At the r²SCAN+rVV10 level, Sr2BiGaSe5 (space group Cmc21) shows a square root of the a-axis mean-square displacement of Sr at 298 K of 0.094 Å, an rms displacement of Sr along the b axis at 298 K of 0.130 Å, a root-mean-square displacement of strontium along the c axis at 298 K of 0.119 Å, a square root of the a-axis mean-square displacement of Bi at 298 K of 0.092 Å, an rms displacement of Bi along the b axis at 298 K of 0.107 Å and a root-mean-square displacement of bismuth along the c axis at 298 K of 0.109 Å. According to HSE06, Rb8Br3Cl4 (space group C2/m) has a calculated electronic band gap of 0.61 eV. At the HSE06+SOC level, indium oxide (In2O3) (space group Pnma, No. 62) shows a conductivity-to-relaxation-time ratio (undoped, a direction, 900 K) of 0.00049 ×10¹⁸ per Ω m s, an intrinsic σ/τ along b at 900 K of 0.00048 ×10¹⁸ per Ω m s and an undoped electrical conductivity over relaxation time along the c axis at 900 K of 0.00042 ×10¹⁸ per Ω m s. At the r2SCAN level, Ca2Ir3O9 (space group Im-3, No. 204) shows a principal component of the electric field gradient at the iridium site of 13.7 ×10²¹ V/m² and an EFG asymmetry parameter η at the Ir site of 0.35. At the r²SCAN+rVV10 level, MnGaSe3 (space group Cmc21, No. 36) shows a square root of the a-axis mean-square displacement of Se at 298 K of 0.108 Å, an rms displacement of Se along the b axis at 298 K of 0.117 Å and a root-mean-square displacement of selenium along the c axis at 298 K of 0.106 Å. According to r2SCAN, the 197Au Mössbauer resonance in La4CoAu (space group C2/c, No. 15) has an Au Mössbauer ΔE_Q of 0.52 mm/s, a principal component of the electric field gradient at the gold site of 4.39 ×10²¹ V/m² and an EFG asymmetry parameter η at the Au site of 0.84. According to r²SCAN with HSE06 band edges, substitutional Ga on the Ge site (Ga_{Ge}) in celsian-type BaAl2Ge2O8 (8f (0.14, 0.07, 0.89), growth conditions giving the lowest defect formation energy) has a formation energy at the VBM for charge state 0 of 1.80 eV. According to r2SCAN, Sc2FeAl (space group P4/mmm) has a shear modulus G of 37.2 GPa, an E of 96.0 GPa, a Poisson's ratio ν of 0.29, a bulk modulus of 76.3 GPa, a universal anisotropy index (5G_V/G_R + K_V/K_R − 6) of 2.1 and a K/μ of 2.06.